Simulation summary

1. the reaction COH* → CO* + H* on Ru(10-15): RPBE//rev-vdW-DF2 barrier height from the adsorbed reactant to the transition state 0.43 eV
2. the reaction MoCl* → Mo* + Cl* on Si-terminated hexagonal MoSi2(10-11): r2SCAN+rVV10//rev-vdW-DF2 (remark: the same calculation in rev-vdW-DF2 missed its lab check) barrier height from the adsorbed reactant to the transition state 1.35 eV
3. SiH4* → SiH3* + H* on Mo(110) precovered with 10.7 O/nm², cell cross-section 1.12 nm^2: r2SCAN+rVV10//rev-vdW-DF2 (remark: the same calculation in rev-vdW-DF2 missed its lab check on clean surfaces' barriers; an adsorbed state may be short-lived; it may split as it lands; the layer has a lower arrangement that the search missed) barrier height from the adsorbed reactant to the transition state 0.51 eV
4. dissociation of adsorbed Cp into cyclo[CCHCHCHCH]* and H* on the Al/Ir-terminated IrAl(110) surface: r2SCAN+rVV10//rev-vdW-DF2 (remark: the same calculation in rev-vdW-DF2 missed its lab check) barrier height from the adsorbed reactant to the transition state 0.91 eV
5. BHCl(ads) → BCl(ads) + H(ads) on the Rh(211) surface: r2SCAN+rVV10//rev-vdW-DF2 (remark: the same calculation in rev-vdW-DF2 missed its lab check; the slab's lower magnetic state isn't used) barrier height from the adsorbed reactant to the transition state 0.03 eV
6. CNC(CH3)NCO(a) → CH3C(N)NC(a) + CO(a) on the iridium (111) surface: optB88-vdW//rev-vdW-DF2 (remark: the same calculation in rev-vdW-DF2 missed its lab check) barrier height from the adsorbed reactant to the transition state 0.64 eV
7. reaction C2H2* → 2 CH* on Ni/Si-terminated NiSi(010) (axes b < a < c): RPBE//rev-vdW-DF2 (remark: the barrier may be too low, as DFT didn't follow the whole path) barrier height from the adsorbed reactant to the transition state 1.19 eV, E_TS relative to the gas-phase reactant -0.95 eV
8. Co(CH2CHCH2)(CO)3(ads) → Co(CH2CHCH)(CO)3(ads) + H(ads) on CoSi(100) with mixed Co/Si termination: rev-vdW-DF2 (remark: this method missed its lab check) barrier height from the adsorbed reactant to the transition state 0.55 eV, E_TS relative to the gas-phase reactant -1.46 eV
9. the reaction Co(cyclo[C(CHCH3)CHCHCHCH])* → Co* + cyclo[C(CHCH3)CHCHCHCH]* on Si-terminated CoSi2(111): rev-vdW-DF2 (remark: this method missed its lab check; the program warned about an electronic state) barrier height from the adsorbed reactant to the transition state 1.37 eV
10. CHNC(CH3)NC(ads) → CNC(CH3)NC(ads) + H(ads) on the Co(0001) surface: rev-vdW-DF2 (remark: this method missed its lab check) barrier height from the adsorbed reactant to the transition state 0.23 eV
11. the reaction Ni(CH2CHCH2)(Cp)* → Ni(CH2CHCH)(Cp)* + H* on Si-terminated NiSi2(111): optB88-vdW//rev-vdW-DF2 (remark: the same calculation in rev-vdW-DF2 missed its lab check) barrier height from the adsorbed reactant to the transition state 1.36 eV, E_TS relative to the gas-phase reactant -0.48 eV
12. dissociation step *CHCHCCHCH → *CHCHC + *C2H2 on the Al-terminated (001) facet of theta-phase CuAl2: optB88-vdW//rev-vdW-DF2 (remark: the same calculation in rev-vdW-DF2 missed its lab check; a much lower path may exist) barrier height from the adsorbed reactant to the transition state 1.47 eV
13. Al(CH3CH(CH2)CH3)2(Cp)* → Al(CH3CH(CH2)CH3)(Cp)* + CH3CH(CH2)CH3* on the Al/Rh-terminated RhAl(110) surface: RPBE//rev-vdW-DF2 barrier height from the adsorbed reactant to the transition state 0.34 eV, E_TS relative to the gas-phase reactant 0.25 eV
14. fragmentation of surface-bound Mo(NH3)(CO)2 into surface-bound Mo(CO)2 and NH3 on the (001) face of beta-Mo2N terminated by molybdenum and nitrogen: RPBE//rev-vdW-DF2 (remark: the surface itself rearranges) barrier height from the adsorbed reactant to the transition state 1.08 eV
15. reaction Al(CH3)3* → Al(CH3)2* + CH3* on Al/Ni-terminated NiAl(110) precovered with 1.8 (Cp) per nm², cell cross-section 1.64 nm^2: rev-vdW-DF2 (remark: this method missed its lab check on clean surfaces' barriers) barrier height from the adsorbed reactant to the transition state 0.23 eV, E_TS relative to the gas-phase reactant -0.66 eV
16. Cl atom transfer from adsorbed MoOCl to the Si-terminated Mo3Si(110) surface, leaving MoO*: optB88-vdW//rev-vdW-DF2 (remark: the same calculation in rev-vdW-DF2 missed its lab check) barrier height from the adsorbed reactant to the transition state 0.89 eV